DFT results

orthorhombic Ga3Rh4Mn (Pmmm) by DFT (r2SCAN) -> mean Bader effective charge Q_B of Mn 0.87 e, mean Bader effective charge Q_B of Rh -0.70 e, mean Bader effective charge Q_B of Ga 0.64 e